DFT results

rev-vdW-DF2 predicts that a two-dimensional crystal of rhombohedral GeSb$_{2}$Se$_{2}$Te$_{2}$ [R3m, rhombohedral] (1-layer) has a mean distance to the nearest neighbour of 2.868 Å, a height between the outermost atoms of 10.77 Å and a lattice constant a of 4.124 Å. DFT-PBEsol gives the (110) surface plane of cubic CaSO$_{4}$ (anhydrous calcium sulfate) [F-43m, cubic] (9.0 Å thick) a mean distance to the nearest neighbour of 1.589 Å, a distance between the film's outermost nuclei of 8.116 Å and a shortest distance between two atoms of 1.442 Å. DFT-PBEsol predicts that the (010) surface plane of orthorhombic GaAl$_{2}$N$_{3}$ (gallium aluminum nitride) [Imm2, orthorhombic] (9.4 Å thick) has a mean distance to the nearest neighbour of 1.859 Å, a distance between the film's outermost nuclei of 7.894 Å and a shortest distance between two atoms of 1.791 Å. DFT-PBEsol gives the orthorhombic zirconium ruthenium phosphide (010) surface (3.9 Å thick) a mean distance to the nearest neighbour of 2.416 Å, a distance between the film's outermost nuclei of 2.375 Å and a shortest distance between two atoms of 2.342 Å. DFT-PBEsol gives the B1 zinc monoxide (001) surface (10.7 Å thick) a mean distance to the nearest neighbour of 2.124 Å, a distance between the film's outermost nuclei of 8.580 Å and a shortest distance between two atoms of 2.107 Å. DFT-PBEsol gives a (10-10)-oriented film of CV$_{2}$ (≈10 Å thick, V → Nb substitution at the outermost V sites) a mean distance to the nearest neighbour of 2.010 Å, a height between the outermost atoms of 8.953 Å and a distance from a replaced site to the nearest atom of the rest of the film of 2.062 Å. DFT (LDA) gives the (010) surface of Ge2Sb2Se5 [Cm] (8.4 Å film) a mean distance to the nearest neighbour of 2.597 Å, a distance between the film's outermost nuclei of 5.691 Å and a shortest distance between two atoms of 2.506 Å. DFT-PBE predicts that the tetragonal TiNb$_{2}$CN$_{2}$ (110) surface [I4mm, tetragonal] (4.4 Å thick) has a mean distance to the nearest neighbour of 2.094 Å, a distance between the film's outermost nuclei of 2.530 Å and a shortest distance between two atoms of 2.008 Å. DFT-PBEsol gives a (10-10)-oriented film of GaAl$_{5}$N$_{6}$ (gallium aluminum nitride) (t$_{film}$ ≈ 9 Å, surface ∥ parent {11-20}_hex, In replacing the outermost Al) a mean distance to the nearest neighbour of 1.931 Å, a height between the outermost atoms of 8.379 Å and a distance from a replaced site to the nearest atom of the rest of the film of 2.113 Å. DFT-PBEsol predicts that the (100) surface plane of tetragonal Lu$_{2}$Pd$_{2}$In intermetallic [P4/mbm, tetragonal] (3.8 Å thick) has a mean distance to the nearest neighbour of 2.700 Å, a distance between the film's outermost nuclei of 2.417 Å and a shortest distance between two atoms of 2.693 Å. DFT-r2SCAN gives the (110) surface plane of cubic BN (boron nitride) [F-43m, cubic] (3.8 Å thick) a mean distance to the nearest neighbour of 1.481 Å, a distance between the film's outermost nuclei of 2.613 Å and a shortest distance between two atoms of 1.450 Å. r2SCAN+D3(BJ) gives a two-dimensional crystal of rhombohedral Ga$_{2}$TeSe [R3m, rhombohedral] (thickness of 2 layers) a mean distance to the nearest neighbour of 2.497 Å, a height between the outermost atoms of 13.11 Å and a mean spacing of the layers of 8.275 Å. DFT-r2SCAN predicts that the (100) surface plane of tetragonal CaLaAlO$_{4}$ (calcium lanthanum aluminum oxide) [I4mm, tetragonal] (7.4 Å thick) has a mean distance to the nearest neighbour of 2.012 Å, a distance between the film's outermost nuclei of 6.015 Å and a shortest distance between two atoms of 1.780 Å. DFT-PBEsol predicts that the monoclinic Ge$_{2}$STe (010) surface [Cm, monoclinic] (11.9 Å thick) has a mean distance to the nearest neighbour of 2.540 Å, a distance between the film's outermost nuclei of 10.34 Å and a shortest distance between two atoms of 2.410 Å. PBE+D3(BJ) predicts that a two-dimensional crystal of monoclinic VPtSSe$_{3}$ [Pm, monoclinic] (1-layer) has a mean distance to the nearest neighbour of 2.420 Å, a height between the outermost atoms of 3.259 Å, a lattice constant a of 3.492 Å and a lattice constant b of 5.836 Å. PBE+D3(BJ) predicts that a two-dimensional crystal of monoclinic TaMoSe$_{4}$ (tantalum molybdenum selenide) [Cm, monoclinic] (thickness of 2 layers) has a mean distance to the nearest neighbour of 2.554 Å, a height between the outermost atoms of 9.609 Å and a mean spacing of the layers of 6.240 Å.